Calculated properties

With r²SCAN+U, we obtain for NaFe11O16 (space group C2) a net moment of 0.82 μB/atom. With r²SCAN+rVV10, we obtain for Ba3AsI3 (space group Pm-3m, cubic) a net moment of 0.00 μB/atom. With r²SCAN, we obtain for ThNa2TeO6 (space group P4_2, tetragonal) a net moment of 0.00 μB/atom. Calculations on manganese silicon diphosphide (space group I-42d, tetragonal) with r²SCAN yield a net moment of 0.00 μB/atom. Calculations on ordered Hf0.5Ti0.5O2 (space group P-4m2, tetragonal) with HSE06 yield a net moment of 0.00 μB/atom. Calculations on W2KrTe4 (space group P-3m1, trigonal) with r²SCAN+rVV10 yield a net moment of 0.00 μB/atom. Calculations on InSrCsTe3 (space group Cmcm, orthorhombic) with GGA-PBE yield a net moment of 0.00 μB/atom. With GGA-PBE, we obtain for Be3FeW2 (space group P6_3/mmc, hexagonal) a net moment of 0.00 μB/atom. Calculations on Al2InCl5F2 (space group C2/m, monoclinic) with r²SCAN+rVV10 yield a net moment of 0.00 μB/atom. Calculations on MgCu2I4 (space group I-42m, tetragonal) with r²SCAN+rVV10 yield a net moment of 0.00 μB/atom. Calculations on CaS2O3·6H2O (space group P-1) with r²SCAN+rVV10 yield a net moment of 0.00 μB/atom. Calculations on Ba2NaO (space group Cmme, orthorhombic) with GGA-PBE yield a net moment of 0.00 μB/atom. With HSE06, we obtain for GaDy3Ba6O12 (space group P2/c, monoclinic) (remark: 4f moments left out) a net moment of 0.00 μB/atom. With r²SCAN, we obtain for Pd2CuKO4 (space group P4_2/mmc, tetragonal) a net moment of 0.00 μB/atom. Calculations on Hg4SeF6 (space group Fd-3m, cubic) with r²SCAN yield a net moment of 0.00 μB/atom. With r²SCAN, we obtain for TaFe2CuO6 (space group R3, rhombohedral) a net moment of 0.00 μB/atom.